| compound | system | method | remark | total energy gain from adding 2 free H atoms, with the Fermi level at the bottom of the conduction band of amorphous InGaZnO4 [eV] |
|---|---|---|---|---|
| an O vacancy with added 2 H near the interface of amorphous SiO2 on amorphous InGaZnO4 (model 2) | 6.6 Å into the amorphous InGaZnO4 from interface 1 | DFT-r2SCAN | one site in one model; the passivant doesn't stay bonded at the defect; includes a wider rearrangement of the stack; an unsure charge correction; not checked against measurements | 8.57 |